Computed values

DFT (LDA) run on Kr in P63/mmc, no. 194 (remark: doubtful: it includes the strain energy of another functional's geometry) finished: E − E_fcc = 4.09 meV per atom
r²SCAN-L run on hexagonal close-packed Rh (remark: doubtful: it includes the strain energy of another functional's geometry) finished: E − E_fcc = 40.41 meV per atom